First-principles data

* Ruddlesden–Popper Sr₄Ti₃O₁₀, P = 6 GPa: DFT (PBEsol) orientationally averaged effective hole mass (harmonic average) 1.377 m_0
* Cd3HgZnS5 (space group R3m): DFT (LDA) orientationally averaged effective hole mass (harmonic average) 0.222 m_0
* Au1 In3 O6 (space group P1̄), P = 2 GPa: DFT (PBEsol) orientationally averaged effective hole mass (harmonic average) 1.173 m_0, 50th-percentile optical transition energy 5.702 eV
* γ-tellurium dioxide (space group P2₁2₁2₁), +1% uniaxial deformation along [001]: DFT (r2SCAN) orientationally averaged effective hole mass (harmonic average) 3.748 m_0, 50th-percentile optical transition energy 6.880 eV, elastic strain energy 0.103 meV/atom, uniaxial stress (+ tensile, − compressive) 0.363 GPa
* Al1 Ir1 Sr1 Ti1 (space group F4̄3m): N12 orientationally averaged effective hole mass (harmonic average) 0.498 m_0, Hill-averaged shear modulus GH 19.34 GPa, Hill-averaged Young's modulus 54.83 GPa, C11 163.6 GPa, C12 83.99 GPa
* Hg1 Pb1 Se2 (space group P3m1): DFT (r2SCAN) orientationally averaged effective hole mass (harmonic average) 0.682 m_0
* Mg1 Na4 Se6 Si2 (space group C2), uniaxial strain ∥ [100]: -3%, transverse dimensions constant: DFT (r2SCAN) (remark: doubtful) orientationally averaged effective hole mass (harmonic average) 1.333 m_0
* Br4 Cu1 In1 (space group I4̄): DFT (r2SCAN) (remark: doubtful) orientationally averaged effective hole mass (harmonic average) 2.390 m_0